1. amorphous SiO2 with 4.1 OH/nm², reaction Ru(chd)(CO)3 → Ru(chd)(CO)2* + CO (Ru(chd)(CO)3 = tricarbonyl(1,3-cyclohexadiene)ruthenium) at a full inhibitor layer of trimethoxy(propyl)silane (bound by Si(nPr)(OMe)3 + H* → SiC5H13O2* + CH4O; 2.8 per nm²), less one molecule per cell,, A = 1.45 nm² per cell: optB88-vdW//r2SCAN+rVV10 (remark: not checked against measurements; an unconfirmed saddle; one patch of a glass that a learned potential made; the slab has a lower form) transition-state energy relative to the separated reactants 0.53 eV, activation energy from the adsorbed state 1.51 eV, increase in TS energy caused by the inhibitor, relative to the uninhibited surface, each at its best site -0.05 eV